First-principles data

crystal; symmetry; functional; remark; highest-frequency Γ mode without LO–TO splitting [cm-1]
Ca₃SeC₃; P6̄m2, No. 187; DFT-PBEsol; without LO-TO splitting; 1740